Calculated properties

Ru(CH2CHCHCH2)* + O* → Ru(CH2CHCHCH)* + OH* step on the (0001) surface of Ru | harmonic transition-state theory on optB88-vdW//rev-vdW-DF2 (remark: the same calculation in rev-vdW-DF2 missed its lab check on barriers) | log10 of the forward rate constant in site⁻¹ s⁻¹ at 200 °C and unit coverages -1.9 | log10 of the forward rate constant in site⁻¹ s⁻¹ at 300 °C and unit coverages 0.8 | log10 of the forward rate constant in site⁻¹ s⁻¹ at 400 °C and unit coverages 2.7 | log10 kb (s⁻¹ per site, unit coverages) at 300 °C 4.3